{"formula": "fluorinated monoclinic HfO2(-111), with 18.3 F per nm²", "case": "reaction Hf(CH3COO)* + 3 F* → Hf vacancy + HfF3(CH3COO)(g) at a top Hf atom (originally bonded to 6 F; already out on the surface, 6.3 Å from its lattice site), in a rebuilt form of the surface, 1.31 nm² cell", "xc": "r2SCAN+rVV10", "remark": "not checked against measurements; the surface has many rebuilt forms, and lower ones may exist; the surface is metastable, as it has a lower form", "ΔE_des of the etch product [eV]": 3.27}
{"formula": "otherwise uncovered germanium (001) surface with 2×1 periodicity", "case": "reaction Br* + H* → HBr(g) (recombinative desorption) at facing atoms of two dimer rows (Ge-Br and Ge-H), cell cross-section 2.56 nm² parallel to the surface", "xc": "rev-vdW-DF2//r2SCAN+rVV10", "remark": "r2SCAN+rVV10 missed its lab check on barriers; no saddle was found", "activation barrier [eV]": 1.51}
{"formula": "a-GaZnO (Ga:Zn = 2:1)", "case": "O atom (bonded to 3 Ga and 1 Zn; to 2 Ga and 1 Zn without the defect; 2.60 Å from the defect) at interstitial H (charge -1; as H on metal; nearest metals Zn at 1.7 Å, Ga at 1.7 Å, Ga at 3.2 Å, Ga at 3.3 Å and Ga at 3.4 Å)", "xc": "HSE06 on r2SCAN geometries", "remark": "such values missed their lab check; a learned potential made the glass; usually not the lowest form at this charge; includes a lasting rearrangement of the glass", "¹⁷O QCC (C_Q) [MHz]": -4.27}
{"formula": "amorphous In-Ga-Zn oxide (In:Ga:Zn = 2:1:3)", "case": "In atom (bonded to 5 O; to 6 O without the defect; 2.62 Å from the defect) at an O vacancy (charge 0; the missing O was bonded to 3 In; nearest metals In at 1.9 Å, In at 2.0 Å, In at 2.6 Å, Ga at 2.7 Å and Ga at 3.2 Å)", "xc": "r2SCAN", "remark": "such values missed their lab check, which had only other elements; a learned potential made the glass", "¹¹⁵In C_Q [MHz]": 262, "ηQ": 0.57}
{"formula": "reaction TiCl4(g) + 7/4 N2H4(g) → TiN(s) + 3/4 N2(g) + 4 HCl(g) + NH3(g)", "xc": "rev-vdW-DF2", "remark": "this method missed its lab check, putting depositions too far uphill", "ZPE-uncorrected reaction energy (electronic energies only) [eV]": -0.23, "reaction free energy at 200 °C with each gas at 1 bar [eV]": -2.55, "reaction free energy at 300 °C with each gas at 1 bar [eV]": -2.93, "reaction free energy at 400 °C with each gas at 1 bar [eV]": -3.31}
{"formula": "amorphous GeSe", "case": "reaction Ge-Se + CH3OH → Ge-OCH3 + H-Se of one molecule with one Ge-Se bond, at one 2.58 Å bond picked as typical, with the attacked Ge bonded to 2 Se and 1 Ge, and the leaving Se to 3 Ge at angles of 92° and 93° to the bond", "xc": "r2SCAN+rVV10", "remark": "barely checked against measurements; a learned potential made the glass; other bonds change too; probably about 0.2 eV too low, to judge by coupled cluster on molecules", "ETS − E(lowest state of the molecule beside the bond) [eV]": 1.94}
{"formula": "nitrogen dangling bond with three Ga neighbours plus an added F atom, near the interface of Si₃N₄ grown on the polar faces of Al₀.₂₅Ga₀.₇₅N", "case": "depth 1.0 Å in the Al₀.₂₅Ga₀.₇₅N, N-polar (0001̄) face against Si₃N₄, interface 2", "xc": "HSE06", "remark": "one site in one model; the site was built around H, so may be tight; a lower structure may be missing; a nearby site is lower; a lower state of another sort isn't counted; not checked against measurements", "binding energy of F relative to an interstitial F 6.0 Å into the Al₀.₂₅Ga₀.₇₅N, EF at the VBM of Al₀.₂₅Ga₀.₇₅N (positive = bound) [eV]": 2.75}
{"formula": "shorted capacitor of polar (Pca21) Hf0.5Zr0.5O2 (001) on Ti-ended TiN(111) and under Nb-ended NbN(111)", "case": "8 cation planes thick, ordered alloy, rock-salt TiN and rock-salt NbN strained to fit the film, abrupt single-domain model, polarization counted from cubic fluorite, polarized toward the top interface, planes counted from the interface that the polarization points away from", "xc": "r2SCAN+rVV10", "remark": "not checked against measurements; an electrode reconstructed", "plane-resolved DOS at E = EF in cation plane no. 7 [per eV per cation]": 0.044, "plane-resolved DOS at E = EF in cation plane no. 8 [per eV per cation]": 0.16}
{"formula": "hydroxylated wurtzite ZnO(0001) facet with bridging OH groups at a density of 5.6 per square nanometre", "case": "reaction O-H* + SiCl4 → O-SiCl3* + HCl (first ligand exchange), calculated in a cell of 1.08 square nanometers", "xc": "HSE06-D3(BJ)//r2SCAN+rVV10", "remark": "the polar slab has an unscreened field; the saddle covers only part of the step", "calculated band gap of the thin slab at the transition state (surface states included) [eV]": 2.91}
{"formula": "m-zirconium(IV) oxide", "case": "Rh dopant on a Zr site, charge +2, spin 3/2, about C1 symmetry, nucleus: O with 3 Zr at 2.18 to 2.25 Å and 1 O at 2.49 Å, 2.87 Å from the atom with the most spin", "xc": "r2SCAN on HSE06 geometries", "remark": "a lower, rearranged state exists; in a test radical the isotropic part was over 25% off the all-electron value", "isotropic ¹⁷O hyperfine constant A_iso [MHz]": -28.8, "uniaxial hyperfine constant b of the oxygen-17 nucleus (A∥ = a + 2b) [MHz]": -35.6}
{"formula": "a-GaZnO (Ga:Zn = 1:2)", "case": "O atom (bonded to 1 Ga and 3 Zn; 3.54 Å from the defect) at an O vacancy holding one H (charge -1; as H on metal; the missing O was bonded to 1 Ga and 3 Zn; nearest metals Zn at 1.8 Å, Zn at 1.9 Å, Zn at 1.9 Å, Ga at 2.3 Å and Zn at 3.2 Å)", "xc": "r2SCAN", "remark": "not checked against measurements; a learned potential made the glass; metals trap two of the electrons, and in HSE06 such forms are almost never as stable as charge +1; without the cell's charged background, about 0.2 eV higher per unit of positive charge; with the core hole its sign may differ", "initial-state O 1s core-level binding energy shift relative to the O average in the defect-free film [eV]": 0.12, "O 1s binding energy shift without final-state effects, relative to the same atom in the absence of the defect [eV]": -0.16}
{"formula": "Sb2Te3", "case": "recoiling Te atom, tetradymite structure, bonded to 6 Sb, 140-atom cell at 0 K, at r2SCAN+rVV10's lattice, kicked along [0.61 -1 0.39 -0.08], 37° from pointing at a bonded neighbour, on a line that passes 1.6 Å from the Te atom 4.0 Å ahead, one trajectory after a recoil of 20.6 eV", "xc": "r2SCAN molecular dynamics", "remark": "an atom ends near the limit at which its site counts as vacant", "number of surviving Sb vacancies": 2, "number of surviving Te vacancies": 0.00}